r2SCAN+rVV10 predicts that W(NtBu)2(NMe2)2 adsorbed on bare Ti(0001) (coverage 0.64 per nm², intact) (remark: partly dissociated, with a bond stretched by over 18%; the slab's magnetism is unchecked; the slab's magnetism is probably much exaggerated; at best metastable, as a reacted form is lower in r2SCAN+rVV10) has a shortest adsorbate–surface W–Ti distance of 2.44 Å, a shortest adsorbate–surface C–Ti distance of 2.45 Å, a shortest adsorbate–surface N–Ti distance of 2.02 Å, a shortest adsorbate–surface H–Ti distance of 1.98 Å, a largest W-N bond length change, adsorbed minus free molecule of 0.446 Å and a largest C-H bond length change, adsorbed minus free molecule of 0.099 Å.